Simulation summary

| compound | symmetry | case | method | remark | energy of formation [eV/atom] |
|---|---|---|---|---|---|
| Sb2TaNbSe8 | - | two-dimensional structure | PBE | doubtful: it includes the strain energy of another functional's geometry | -0.5 |
| WMoO6 | P4/nmm | P4/nmm order with 33% unlike pairs | r2SCAN | - | -2.2 |
| Sb2AlP2As | P3m1, #156 | - | PBEsol | - | 0.1 |
| MoW3O12 | P4/mmm, #123 | - | PBE | - | -2.1 |
| Hf4CuLiS8 | F-43m, #216 | - | PBEsol | - | -1.5 |
| Cd2Ti2P3Cl3 | C2/m | - | LDA | doubtful: it includes the strain energy of another functional's geometry | -0.7 |
| BST50 | Amm2, #38 | - | PBEsol | - | -3.3 |
| Ga8ScSr | C2/m, #12 | - | optB86b-vdW | doubtful: it includes the strain energy of another functional's geometry | -0.3 |
| CuBO2 | P21/c, #14 | - | PBEsol | - | -1.6 |
| GaLi4Ni5 | P4/m, #83 | - | PBEsol | doubtful: it includes the strain energy of another functional's geometry | 0.0 |
| Co2Fe3 | Fmmm, #69 | - | PBEsol | - | 0.0 |
| NbMo3S8 | P-6m2, #187 | - | r2SCAN+rVV10 | doubtful: it includes the strain energy of another functional's geometry | -1.1 |
| Al2CuCGe | P3m1, #156 | - | PBEsol | doubtful: it includes the strain energy of another functional's geometry | 0.3 |
| lead zirconate | Pnma, #62 | - | LDA | doubtful: it includes the strain energy of another functional's geometry | -2.8 |
| InAgLi4Ge2 | R-3m, #166 | - | PBE | doubtful: it includes the strain energy of another functional's geometry | -0.2 |
| MnMoP2 | P-3m1, #164 | - | PBE | - | -0.6 |
| In3BP4 | Pm, #6 | - | PET-OMat-S (machine-learned potential) | - | 0.0 |
| NaH2PO3Te | Cm, #8 | - | MACE-MPA-0 (machine-learned potential) | doubtful: it relaxed to a cell whose proportions differ from the given one's by over 8% | -1.4 |
| VNbTa | Imma, #74 | - | PET-OMat-S (machine-learned potential) | - | 0.0 |
| FeTa4S8 | F-43m, #216 | - | r2SCAN | doubtful: it includes the strain energy of another functional's geometry | -1.1 |
| RbH8AlN4 | P4/n | - | SevenNet-l3i5+D3(BJ) (machine-learned potential) | - | -0.6 |
| TaSi3C2Ge2 | P3m1, #156 | - | SCAN | doubtful: it includes the strain energy of another functional's geometry | 0.2 |
| GaInSe2 | R3m, #160 | - | LDA | - | -0.5 |
| BiMn4Cu3O12 | Im-3, #204 | - | PBE+U | - | -1.5 |